Computed values

1. Au$_3$Ag$_7$ (C2/m), (100) facet, 7.9 Å thin film: PET-OMAD-S (machine-learned potential) specific surface energy 1.2 J m-2
2. HfNi2As2 (P-3m1), (11-20) surface, 7.9 Å film: vdW-DF-C09 (remark: doubtful: it includes the strain energy of another functional's geometry) specific surface energy 1.6 J m-2
3. Ni$_3$Au$_2$In$_2$ (R$\bar{3}$m), (0001) facet, 6.7 Å thin film: rMS-RPBEl (remark: doubtful: it includes the strain energy of another functional's geometry) specific surface energy 1.1 J m-2
4. La2RuAlO6 (R-3), (11-20) surface, 5.5 Å film: SevenNet-0 (machine-learned potential) specific surface energy 0.9 J m-2
5. Ag$_2$CdGeSe$_3$Te (Cm), (010) facet, 4.2 Å thin film: r2SCAN+SOC (remark: doubtful: it includes the strain energy of another functional's geometry) specific surface energy 0.4 J m-2
6. Ti$_2$VMoC$_4$ (R3m), (11$\bar{2}$0) facet, 7.5 Å thin film: DFT-LDA (remark: doubtful: it includes the strain energy of another functional's geometry) specific surface energy 3.5 J m-2
7. TiRuRhAl (F$\bar{4}$3m), (110) facet, 8.5 Å thin film: r2SCAN+rVV10 (remark: doubtful: it includes the strain energy of another functional's geometry) specific surface energy 2.9 J m-2
8. YbPb$_3$ (Pm$\bar{3}$m), (111) facet, 11.1 Å thin film: PET-OMat-S (machine-learned potential) specific surface energy 0.3 J m-2